Simulation summary

Y₂CaTe₃ (P3̄m1, no. 164), I_Te (next to 3 Ca and 3 Y), site fraction 1/27; r²SCAN+SOC; density of states N(E) averaged over approximately E_F ± 0.4 eV 0.391 states/eV per atom
CoCu3 (C2/m), (010) surface, 4.9 Å film; DFT (PBEsol); calculated band gap E_g 0.00 eV
Ag₂AuMg₃ (P4/mmm, no. 123), (101)-oriented surface, d_slab = 9.3 Å; mBEEF; density of states N(E) averaged over approximately E_F ± 0.2 eV 0.353 states/eV per atom
Sn₄MgSe₅ (C2/m, no. 12); r2SCAN meta-GGA; cell volume per atom 26.3 Å³/atom
AlIn₂Sc₅ (I4/mmm, no. 139), (100)-oriented surface, d_slab = 4.5 Å; HSE06 hybrid DFT; work function Φ 3.17 eV
In₂Mg (P6̄2m, no. 189); r2SCAN meta-GGA; cell volume per atom 24.4 Å³/atom
RhZr₄Ge (I422, no. 97), (100)-oriented surface, d_slab = 6.5 Å; DFT (PBEsol); density of states N(E) averaged over approximately E_F ± 0.2 eV 1.058 states/eV per atom
Sn₃Nb₄ (I4/mmm, no. 139), (101)-oriented surface, d_slab = 7.0 Å; r2SCAN meta-GGA; work function Φ 3.71 eV
Ag3Cu2Al3 (R3m), (11-20) surface, 4.2 Å film; DFT-LDA; work function Φ 4.61 eV
Ni₃Fe₂Mn₅ (Cmmm, no. 65); DFT (PBEsol); polycrystalline longitudinal sound velocity 6.044 km s⁻¹; transverse sound velocity v_t of the polycrystalline aggregate 3.148 km s⁻¹; θ_D^el 467.0 K
Ta₄CN₃ (P6̄m2, no. 187), (112̄0)-oriented surface, d_slab = 7.4 Å; r²SCAN+SOC; calculated band gap E_g 0.00 eV
Al₃IrTa₂ (P6₃/mmc, no. 194); DFT (PBEsol); ΔE_f -0.57 eV/atom
Zr₃Hf₉N₅F (P1̄, no. 2), short dopant–dopant distance; optB88-vdW; density of states N(E) averaged over approximately E_F ± 0.4 eV 0.607 states/eV per atom
Zn₂RuSi, slab model of the (101̄0) surface, film thickness ~10 Å, plane indexed on the ordered lattice; DFT (PBEsol); work function Φ 4.40 eV
ZnCd₄SSe₄ (R3m, no. 160); DFT (PBEsol); cell volume per atom 26.2 Å³/atom
Tl5Te2Br (I4/mcm), Cl substituting for Br, 1 in 4; HSE06 hybrid DFT (remark: doubtful: it includes the strain energy of another functional's geometry); ΔE_sub -0.06 eV
In₃S₄ (I4₁/amd, no. 141), Mg_In (6-fold site), site fraction 1/12; MACE-MPA-0 (machine-learned potential) (remark: doubtful); ΔE_sub -2.56 eV
Sn₃Si₃N₈ (Cc, no. 9); r2SCAN meta-GGA; maximum zone-centre phonon frequency ω_max of the modelled cell 995.7 cm-1
BaSn2O3 (Imma); optPBE-vdW; cell volume per atom 22.3 Å³/atom
Mo₂NbSe₆, neutral Va_Se (next to 1 Mo and 2 Nb) in a sheet, supercell size: 27 atoms; r²SCAN+D3(BJ) (remark: doubtful); electron affinity 5.47 eV
SrAu4ZnIn (I-4m2); HSE06 hybrid DFT; calculated band gap E_g 0.00 eV
TaPt2Se6 (P-3m1), V substituting for Ta, 1 in 4; r²SCAN+D3(BJ); density of states N(E) averaged over approximately E_F ± 0.4 eV 0.203 states/eV per atom; spin polarization near the Fermi level 19.60 %; total spin magnetic moment of the cell 2.899 μ_B; maximum local spin moment 2.245 μ_B
Cu₃Gd₃Sb₄ (I4̄3d, no. 220), Sn_Sb, site fraction 1/16; r2SCAN meta-GGA; ΔE_sub 0.89 eV
La₄O (R3̄m, no. 166), Cl_O, site fraction 1/7; HSE06 hybrid DFT (remark: doubtful: it includes the strain energy of another functional's geometry); ΔE_sub 1.79 eV